First-principles data

With r²SCAN, we obtain for ordered Cd0.875Zn0.125Se (space group P3m1) (shear strain of +3.6% between the [11-20] and [0001] directions) a CBM effective mass of 0.10 mₑ. With r2SCAN+D3(BJ), we obtain for CdGa2As2 (space group Cmmm) a volume of 20.3 Å³/atom. With PET-MAD-S 1.6 (machine-learned potential), we obtain for beta-Ag2Se ((001) plane strained biaxially by +1.5%, remaining dimensions unchanged) an elastic strain energy of 4.163 meV/atom and an average in-plane stress (tensile positive) of 2.133 GPa. Calculations on ordered Sn0.5Si0.5O2 (space group Cmmm) (-0.5% biaxial strain parallel to (010)) with SevenNet-l3i5 (machine-learned potential) yield a lowest zone-center optical phonon frequency (negative if imaginary) of 136.1 1/cm. With r²SCAN, we obtain for Ge4 Ni2 Pt1 Ru1 (space group Pm) a density of states within about 0.2 eV of the Fermi energy of 0.267 states/eV per atom. With GGA-PBEsol, we obtain for Al1 B1 Bi1 Pd6 (space group P-6) (ε_[0001] = -1.2%, uniaxial) a volume of 14.6 Å³/atom. With r²SCAN, we obtain for ordered Mg0.5Zn0.5SiO3 (space group C2/c) (shear strain of +0.75% between the [100] and [010] directions) a mean nearest-neighbour (NN) spacing of 1.695 Å, a smallest first-neighbour distance of zinc of 1.936 Å and a maximum first-shell bond length around zinc of 2.040 Å. Calculations on Cu2 In1 O4 Sc1 (space group P-31m) with GGA-PBE yield a CBM effective mass of 0.62 mₑ.